Computed values

According to HSE, Ba₃Ga₂O₅Cl₂ [I4/mmm] has a calculated smallest valence-to-conduction band separation at the same k-point of 3.30 eV.
According to r²SCAN, TiCoH₄ (titanium cobalt hydride) [P4/mmm] has a largest atom-resolved magnetic moment of 0.19 μ_B, a magnetization of 0.15 T, an absolute spin polarisation at the Fermi level of 4 % and a lowest energy among non-FM spin configurations, referenced to FM of 9 meV per magnetic atom.
According to r²SCAN, RbAgF₄ (rubidium silver fluoride) [C2/m] has a ΔHf of -1.89 eV/atom.
According to r²SCAN+rVV10, Tl₃GeTe₃ [R3̄] has a bulk modulus B0 of 19 GPa.
At the r²SCAN level, Nb2CBi [P-3m1] shows a bulk modulus B0 of 68 GPa.
At the evGW0 level, CsInI₂ (cesium indium iodide) [Amm2] shows a calculated energy gap of 3.97 eV.
According to r²SCANh, Ba4HfTi3O12 [Cm] has a calculated Eg^SOC of 3.80 eV, a volumetric mass density of 6.60 g/cm^3 and an energy relative to competing phases of 2 meV per atom.
At the r²SCAN+rVV10 level, LaBiOSe₂ [P4/nmm] shows a calculated energy gap of 0.87 eV.
According to r²SCANh, KZnAs (potassium zinc arsenide) [P6₃/mmc] has a calculated smallest valence-to-conduction band separation at the same k-point of 1.30 eV and a volumetric mass density of 3.79 g/cm^3.
At the PBEsol against the same mixture level, Rb2MoSe4 [Pnma] (compare: mixture) shows a formation energy with respect to competing phases (PBEsol) of 49 meV per atom.
According to r²SCAN+rVV10, CaEr₂Se₄ (calcium erbium selenide) [P2/m] (remark: 4f moments left out) has a magnetization M of 0.00 Bohr magnetons per atom.
According to r²SCAN+U, MgNiGe₂O₆ [C2/c] has a largest atom-resolved magnetic moment of 1.71 μ_B, a magnetization of 0.00 T and a lowest energy among non-FM spin configurations, referenced to FM of -2 meV per magnetic atom.
According to r²SCAN+U, double perovskite bismuth iron chromium oxide has a ΔHf of -1.69 eV/atom.
At the r²SCAN level, Na₂ZnH₄ (sodium zinc hydride) [Fddd] shows a volumetric mass density of 2.16 g/cm^3, an energy relative to competing phases of -26 meV per atom and a cohesive energy of 2.08 eV/atom.
According to r²SCAN, LuSc₂ReC₄ (lutetium scandium rhenium carbide) [Immm] has a cell volume per atom of 12.1 Å³ per atom.
According to GW (G0W0@r²SCAN), Ac₂TiSeS₄ [P2₁] (start: r²SCAN) has a calculated energy gap of 1.08 eV.